DFT results

We ran r2SCAN+rVV10 on cubic Hf(BH4)4 (P-43m) and found that its distance between the nearest boron and hydrogen atoms is 1.19 Å and its distance between the nearest hafnium and hydrogen atoms is 2.12 Å.
When cubic Li3Ag2Ge3 (Pn-3m) is calculated with DFT (r2SCAN), the ΔEf is -0.12 eV atom⁻¹.
When tetragonal Cr2Pd9Sn (P4/mmm) is calculated with DFT (r2SCAN), the V/N is 15.2 Å^3/atom.
When orthorhombic HoTeI (Pmmn) is calculated with r2SCAN+rVV10, the principal component of the electric field gradient at the tellurium site is 4.25 ×10²¹ V/m², the EFG asymmetry (Te) is 0.03, the principal component of the electric field gradient at the iodine site is -15.3 ×10²¹ V/m², the EFG asymmetry (I) is 0.22, the I quadrupolar coupling magnitude is 255 MHz and the highest zero-field quadrupole resonance frequency of the I nuclei is 75.7 MHz.
We ran r2SCAN shifted to the HSE06 gap on orthorhombic RbBa2PaO5 (Immm) and found that its refractive index at 589 nm for light polarized along a is 1.87, its refractive index nb at 589 nm is 1.87 and its refractive index along the c axis at 589 nm is 1.94.
When monoclinic Yb2YSbO6 (P2_1/c) is calculated with DFT (r2SCAN), the solar absorptance αs (opaque) is 82 %, the visible transmittance T_vis at a film thickness of 10 nm is 72 %, the hyperbolic bandwidth is 0.00 eV and the average imaginary part of the interband relative permittivity (800–2500 nm) is 5.2.
When monoclinic IrAgZn4 (C2/m) is calculated with DFT (r2SCAN), the Ir 5d orbital occupancy per atom is 8.6, the occupied Ir 5d band centre relative to EF is -2.58 eV, the Ag 4d orbital occupancy per atom is 9.9, the occupied Ag 4d band centre relative to EF is -5.56 eV, the Zn 3d orbital occupancy per atom is 10 and the occupied Zn 3d band centre relative to EF is -7.69 eV.
When tetragonal YCuGa2Al (I-4m2) is calculated with DFT (r2SCAN) (remark: metallic, and in good metals electrons carry most of the heat), the bulk/shear modulus ratio is 1.50, the vl is 5.49 km s⁻¹, the transverse wave speed cT is 3.26 km s⁻¹, the average elastic wave velocity vm is 3.61 km s⁻¹, the Debye temperature θD is 414 K and the κ_min is 0.99 W/(m·K).
When rhombohedral ErHCl (R-3m) is calculated with r2SCAN+rVV10, the Er 5d orbital occupancy per atom is 2.0, the occupied Er 5d band centre relative to EF is -4.62 eV, the H 1s orbital occupancy per atom is 1.1, the occupied H 1s band centre relative to EF is -6.69 eV, the Cl 3p orbital occupancy per atom is 5.3 and the occupied Cl 3p band centre relative to EF is -6.60 eV.
When orthorhombic BaMgGe2 (Pnma) is calculated with DFT (r2SCAN), the ε1 at 633 nm is 12 and the imaginary permittivity ε″ at 633 nm is 12.
We ran r2SCAN+U on Zn3V9O16 (C2) and found that its bulk modulus is 190 GPa.
When K2(H2O2)(C2O4) (C2/c) is calculated with hybrid DFT (HSE06), the computed VBM–CBM gap is 5.38 eV.